Calculated properties

Crystal	Space group	System	Theory	Conduction-band effective mass [m₀]
C4H4N8	P2_1/c	-	rVV10	1.67
wolframite NbInO4	-	+0.8% uniaxial strain along [100]	DFT (PBEsol)	1.08